1. Eu1 Ge1 O6 Sb1 (P312): r2SCAN effective density of states in the valence band at room temperature 2.3e+20 per cm³, spacing between the uppermost valence band and the next one of like spin 0.00 eV, ΔE to VB top of opposite spin 0.34 eV
2. Cs1 O3 Sb1 (R-3): r2SCAN electron band mass 0.45 m_0